Simulation summary

Al5N2P3 (R3m), -2.4% [11-20] uniaxial strain by BEEF-vdW => elastic strain energy 4.265 meV/atom, σ (uniaxial, tension positive) -3.508 GPa
SnSiGe2 (P-4m2), ε_biax = -0.75% in the (001) plane by GFN1-xTB (tight binding) => elastic strain energy 0.727 meV/atom, mean in-plane stress σ∥ (positive = tensile) -0.584 GPa
Cu7Si (Fm-3m), +0.5% uniaxial strain along [110] by PET-OMAD-S (machine-learned potential) => elastic strain energy 0.109 meV/atom, σ (uniaxial, tension positive) 0.614 GPa
InP, ε_biax = -1% in the (110) plane by CHGNet 0.3.0 (machine-learned potential) => elastic strain energy 0.581 meV/atom, mean in-plane stress σ∥ (positive = tensile) -0.282 GPa